First-principles data

With HSE03+SOC, we obtain for CaCuSb in #194 a density of states within about 0.2 eV of the Fermi level of 0.093 states/eV per atom.